perovskite HfCaO3; r2SCAN; C44: 90.9 GPa; C55: 109 GPa; C66: 103 GPa